DFT-PBEsol predicts that CoNi4Al5 (P3m1) (-3.6% biaxial strain in the (0001) plane, other dimensions held) has a net spin moment of 0.1 μB per atom.

PBEsol+SOC predicts that Ba6Mn2N6O (R-3) has a net spin moment of 0.1 μB per atom.

In the lab, unstrained TlNiF3 (6H, P63/mmc) shows a saturation moment per atom of 0.084 μB (77 K). TM predicts that TlNiF3 (Pm-3m) (on the lattice of TlPdF3) has a net spin moment of 0.4 μB per atom.

DFT-PBEsol predicts that Zn2V3MnO8 (R-3m) has a net spin moment of 0.7 μB per atom.

DFT-PBEsol gives ScVCu4Ga2 (P4/mmm) (remark: not the ground state) a net spin moment of 0.3 μB per atom.

DFT-HSE06 predicts that CoNi2Ag3Al6 (Pm) has a net spin moment of 0.1 μB per atom.

rev-vdW-DF2+SOC gives MnFe3S4 (P-42m) a net spin moment of 0.1 μB per atom.

AM05 predicts that MnRh2In (P4/mmm) (+2% biaxial strain in the (001) plane, other dimensions held) has a net spin moment of 1.1 μB per atom.

DFT-HSE06 gives Hf2SnV2Se10 (P-3m1) a net spin moment of 0.1 μB per atom.

DFT-PBEsol gives MoFeGa (Imm2) (spins 120° spiral) a net spin moment of 0.0 μB per atom.

r²SCAN+SOC predicts that Co2Pd2Cu (I4mm) has a net spin moment of 0.8 μB per atom.

DFT-r2SCAN gives CoAu2Pd (P4/mmm) a net spin moment of 0.5 μB per atom.

DFT-HSE06 gives MnCu2Ga (P4/mmm) (remark: not the ground state) a net spin moment of 1.0 μB per atom.

PBE+U gives MnCo3Ge2O8 (Imma) a net spin moment of 0.1 μB per atom.

DFT-HSE06 gives NiVO4 (C2/m) a net spin moment of 0.2 μB per atom.

DFT-PBEsol gives GdBi2O4Cl (P4/mmm) a net spin moment of 0.9 μB per atom.

DFT-r2SCAN predicts that Ba6Re2N6O (R-3) (+1.6% biaxial strain in the (0001) plane) has a net spin moment of 0.0 μB per atom.

PBEsol+SOC predicts that Hf3CrN4 (R-3m) has a net spin moment of 0.2 μB per atom.

optPBE-vdW gives EuPt (Cmcm) a net spin moment of 3.4 μB per atom.

HISS gives Pt4Ni (I4/mmm) (remark: doubtful) a net spin moment of 0.6 μB per atom.

rVV10 gives Ti2NbMoSe8 (Cm) (+0.5% biaxial strain in the (100) plane) a net spin moment of 0.1 μB per atom.

DFT-PBEsol gives infinite-layer LaNiO2 (+1.6% uniaxial strain along [001]) a net spin moment of 0.0 μB per atom.

Experiment gives Fe3Ge (P63/mmc) a saturation moment per atom of 1.65 μB (hexagonal D0_19 (ε), 0 K). DFT-PBEsol gives epsilon-Fe3Ge a net spin moment of 1.5 μB per atom.

LC-ωPBE predicts that KGdSSe (R3m) has a net spin moment of 1.8 μB per atom.

WC gives B2 NiMn (+2% uniaxial strain along [001], other dimensions held) a net spin moment of 2.2 μB per atom.

DFT-PBEsol predicts that CsDyS2 (R-3m) (on the lattice of CsLuS2) has a net spin moment of 1.2 μB per atom.

DFT-r2SCAN predicts that Ti2OF5 (Imm2) has a net spin moment of 0.1 μB per atom.

rev-vdW-DF2 gives VPt2S6 (P-3m1) a net spin moment of 0.1 μB per atom.

r²SCAN+SOC predicts that NpTe2 (P4/nmm) has a net spin moment of 1.3 μB per atom.

TPSS gives MnPdPtNi (Pmmm) a net spin moment of 1.2 μB per atom.

r²SCAN+D3(BJ) gives C4H16Cl4FeN2 (P21/c) (at 0.5 GPa) a net spin moment of 0.1 μB per atom.

DFT-HSE06 predicts that V2Ti2O7 (Fd-3m) (on the lattice of Al2Ti2O7) has a net spin moment of 0.4 μB per atom.